DFT results

formula & symmetry & case & expt. & method & remark & result \\
\hline
W$_{2}$Ta$_{2}$SSe$_{7}$ & #6 & - & - & HSE12s & - & density of states within about 0.4 eV of the Fermi energy 0.361 states/eV per atom \\
AuBa$_{2}$O$_{2}$Cl & #166 & I-for-Cl substitution, 1 in every 7 substituted & - & r2SCAN+D3(BJ)-ATM & - & ΔE$_{sub}$ 1.17 eV \\
rocksalt CdO & - & F-for-O substitution, 1 in every 16 substituted & - & r2SCAN meta-GGA & - & length of lattice vector a 4.745 Å; mean distance between the dopant and its 6 nearest neighbours 2.450 Å; change in average atomic volume 1.325 % \\
MgCd2S3 & P3m1 & neutral Cd vacancy (site 1 of 2), 24-atom cell & - & r2SCAN+D4 & - & total spin magnetic moment of the cell 2 μB; max. atomic spin moment m$_{s}$ 0.382 μB \\
Hg$_{2}$Ca (11$\bar{2}$0) surface & #191 & 7.3-Å-thick slab & - & PET-OMat-S (machine-learned potential) & - & γ$_{surf}$ 0.53 J m⁻² \\
rocksalt SrO & - & Pb-for-Sr substitution, 1 in every 16 substituted & undoped SrO (Fm-3m): band gap = 5.8 eV & GGA-PBEsol & - & calculated widest band gap in the vicinity of the Fermi level 2.486 eV; calculated HOMO-LUMO gap 2.486 eV \\
AlInSc & #187 & - & - & GGA-PBEsol & - & formation energy -0.39 eV/atom \\
Mg$_{3}$BN$_{3}$ (0001) surface & #176 & 6.7-Å-thick slab & - & GGA-PBEsol & - & γ$_{surf}$ 0.78 J m⁻² \\
MgCd2HgS4 & Pm & neutral Hg interstitial, 32-atom cell, from the pure elements & - & HSE06 hybrid DFT & doubtful: it includes the strain energy of another functional's geometry & energy of formation 2.25 eV \\
Hg$_{2}$SeTe & #115 & - & - & HISS+SOC & doubtful: the gap is so narrow that the bands may be crossed or inverted & calculated E$_{g}$ 0.14 eV \\
ZnCr2Te4 & Fd-3m & neutral Zn vacancy, 28-atom cell & - & HSE06 hybrid DFT & - & density of states within about 0.4 eV of the Fermi energy 0.223 states/eV per atom; spin polarization near the Fermi level 28.31 %; total spin magnetic moment of the cell 22.8 μB; max. atomic spin moment m$_{s}$ 3.412 μB \\
RhIr$_{9}$Nb$_{2}$ & #123 & Au-for-Ir substitution (site 2 of 4), with 5.56% gold & - & GGA-PBEsol & - & density of states within about 0.4 eV of the Fermi energy 0.816 states/eV per atom \\